DFT results

Co2Pt in Pnma, no. 62, neutral Co on the Pt site, 24-atom supercell, Co-rich conditions by SOGGA11 (remark: doubtful: it includes the strain energy of another functional's geometry) → formation energy E_f -0.1 eV
AsGa6N5 in Cm, no. 8, neutral vacant Ga site (site 5 of 6), 24-site supercell by r²SCAN (remark: doubtful: a label or description may not fit the structure that was computed) → average outward displacement of the defect's nearest neighbors 0.092 angstrom